Calculated properties

Task: estimate the DFT (PBEsol) result for monoclinic PbSi5 in C2/m.
Answer: G_H 44.01 GPa, isotropic Young's modulus in the Voigt–Reuss–Hill (VRH) scheme 110.4 GPa, Poisson's ratio (Voigt–Reuss–Hill average) 0.254, longitudinal wave velocity of the polycrystalline aggregate 5.614 km/s, S-wave velocity of the polycrystalline material 3.223 km/s and elastic-constant Debye temperature T_D 376.4 K

Q: What does DFT (LDA) give for monoclinic LiN3 in C2/m?
A: The volume is 9.9 Å^3/atom.

Q: What does GW (G0W0 from r2SCAN) give for orthorhombic ordered In0.75Al0.25As0.5Sb0.5 in Pmm2 (+1% strain applied along the [010] axis)?
A: The calculated minimum vertical band gap is 0.464 eV.

Task: estimate the HSE03 result for cubic TiNH in F-43m (sheared by +4.5% between the [001] and [110] axes).
Answer: calculated minimum vertical band gap 1.396 eV, E_strained − E_unstrained 2.119 meV atom⁻¹ and shear stress τ 1.952 GPa

Q: What does PBEsol+D3(BJ) give for tetragonal AgAl3As2Te2 in P-4m2?
A: The electron effective mass m* is 0.37 m₀.

Q: What does DFT (PBEsol) give for tetragonal TiZnIr2 in P4/mmm?
A: The volume is 13.9 Å^3/atom.

Q: What does HSE06+D3(BJ) give for monoclinic V2S5 in P2_1/m ((001) plane strained biaxially by +1%, remaining dimensions unchanged)?
A: The calculated minimum vertical band gap is 0.565 eV, the E_strained − E_unstrained is 1.832 meV atom⁻¹ and the mean in-plane normal stress in the tension-positive convention is 1.426 GPa.

Q: What does hybrid DFT (HSE06) give for CdGeP2 chalcopyrite (-0.5% strain applied along the [001] axis) (remark: without LO-TO splitting)?
A: The top zone-centre optical mode is 394 cm⁻¹.

Q: What does SCAN give for B2 RhAl in Pm-3m (-1% biaxial strain in the (111) plane)?
A: The volume is 12.8 Å^3/atom.

Q: What does hybrid DFT (HSE06) give for orthorhombic Ti3NiPd2Ge3 in Amm2 (+4.5% strain applied along the [100] axis)?
A: The calculated band gap E_g is 0.00 eV.

Q: What does SevenNet-l3i5 (machine-learned potential) give for Cs2RuBr6 in Fm-3m?
A: The G_H is 4.63 GPa, the isotropic Young's modulus in the Voigt–Reuss–Hill (VRH) scheme is 11.89 GPa, the stiffness matrix element C11 is 13.78 GPa, the stiffness matrix element C12 is 6.88 GPa, the stiffness matrix element C44 is 5.64 GPa and the Poisson's ratio (Voigt–Reuss–Hill average) is 0.284.

Q: What does PET-OMat-S (machine-learned potential) give for CsCl-type RhIn in Pm-3m (+1.6% biaxial strain in the (110) plane)?
A: The E_strained − E_unstrained is 5.399 meV atom⁻¹ and the mean in-plane normal stress in the tension-positive convention is 3.050 GPa.